Simulation summary

Mg<sub>2</sub>Cd<sub>4</sub>Y<sub>3</sub>Ag<sub>3</sub> (Imm2, orthorhombic)
functional: r2SCAN
average distance between Cd and its 8 nearest neighbours: 3.034 Å

MnRh6CdIn4 (Cmmm)
functional: r2SCAN
average distance between Cd and its 8 nearest neighbours: 2.783 Å